r2SCAN ΔSCF on r2SCAN+rVV10 geometries predicts that an F atom (in F5W; bonded to W, and to Ga of the surface; F-W 2.28 Å, F-surface Ga 1.84 Å) of reacted WF6 (split into F5W (on Ga and O) and F (on Ga)) on bare (010) β-Ga2O3 (coverage 0.73 per nm²) (remark: its lab check passed, but had no case like this; the surface is metastable, as it has a lower form; other products may be lower) has a F 1s binding energy (referenced to the vacuum level of the adsorbate-free surface, calibrated to one measured line) of 690.88 eV.
r2SCAN meta-GGA predicts that an O atom (bonded to 1 In, 1 Ga and 2 Zn; 3.08 Å from the defect) at an O vacancy holding one H (charge -1; as H on metal; the missing O was bonded to 2 In and 1 Ga; nearest metals Ga at 2.0 Å, In at 2.4 Å, In at 2.4 Å, Zn at 3.1 Å and Ga at 3.1 Å) in amorphous In-Ga-Zn oxide (In:Ga:Zn = 2:1:3) (remark: not checked against measurements; a learned potential made the glass; it may ionize in a larger cell; metals trap two of the electrons, and in HSE06 such forms are almost never as stable as charge +1; includes a lasting rearrangement of the glass; without the cell's charged background, about 0.2 eV higher per unit of positive charge; with the core hole its sign may differ) has an initial-state O 1s core-level shift (CLS) from the mean O binding energy in the defect-free film of 0.27 eV and an initial-state chemical shift of the O 1s XPS binding energy from the same atom's defect-free value of 0.20 eV.
r2SCAN+rVV10 predicts that the band of the O-H stretch of OH bonded to Hf (the highest in wavenumber of 3 such; one mode per cell) at the reacting site after the step O-HfCl(OH)2* + H2O → O-Hf(OH)3* + HCl (earlier: HfCl4 binds at O-H and loses Cl as HCl, then H2O replaces the grafted group's Cl with OH, releasing HCl (twice)) on α-cristobalite SiO2(101) with 4.9 single silanols per nm² (1.6 nm² cell) (remark: such values missed their lab check in r2SCAN+rVV10; the product may have lower forms) has a harmonic frequency ω of 3928 1/cm, a fundamental frequency in the Morse oscillator model of 3743 1/cm and a harmonic frequency ω of the deuterated analog (D for H) of 2864 1/cm.
transition-state theory on RPBE with PBEsol's prefactor predicts that a single Al atom adsorbed at the B step edge (triangular microfacet) of Hf(0001) (remark: the same calculation in r2SCAN+rVV10 missed its lab check on barriers) has a periphery-diffusion hopping rate per path along the foot of the step at 25 °C of 330000 s⁻¹, a periphery-diffusion hopping rate per path along the foot of the step at 100 °C of 8.6e+06 s⁻¹, a periphery-diffusion hopping rate per path along the foot of the step at 250 °C of 3.5e+08 s⁻¹ and a periphery-diffusion hopping rate per path along the foot of the step at 400 °C of 2.8e+09 s⁻¹.
GGA-PBEsol predicts that molybdenum at a Σ3 (112)[1-10] symmetrical tilt grain boundary in face-centered cubic copper (substituting for Cu, 3.19 solute atoms per nm²) (remark: the functionals differ on the solute's moment) has a local magnetic moment on the Mo solute of 0.00 Bohr magnetons.
r2SCAN meta-GGA predicts that cobalt aluminide (Pm-3m, No. 221) (in shear on (110) along [001], other stresses relaxed) (remark: run without spin, though a magnetic state lies lower at the highest stress) has a Cauchy shear stress τ under 21% shear deformation of 24.5 GPa, a Cauchy shear stress τ under 24.5% shear deformation of 25.7 GPa, a Cauchy shear stress τ under 28% shear deformation of 26.2 GPa, a Cauchy shear stress τ under 31.5% shear deformation of 25.8 GPa and a Cauchy shear stress τ under 35% shear deformation of 24.9 GPa.
PBEsol ΔSCF on r2SCAN+rVV10 geometries gives a Ge atom (in GeH3; bonded to 3 H, and to O of the surface) of reacted GeH4 (split into GeH3 (on O) and H (on Zn)) on pristine wurtzite ZnO(10-10) (coverage 0.75 per nm²) (remark: its lab check passed, but had no case like this; a 3p hole stands in for the 3d one; other products may be lower) a Ge 3d5/2 binding energy (referenced to the vacuum level of the adsorbate-free surface, calibrated to one measured line) of 36.39 eV.
ωB97M-V/SMD//B3LYP-D4 predicts that the second transition state for Mo–O bond breaking in MoO3 wet etching by aqueous F⁻ (cluster model MoO2(OH)-OMoO2OH) (3 further explicit waters, etchant at 1 mol/L, a path on which the metal first binds the new group; at this point: Mo-O breaks and H transfer) has a Mo-O WBO (bond to leaving group) of 0.06, an IAO atomic charge at the Mo centre of 1.92 e and a leaving-oxygen IAO charge of -0.71 e.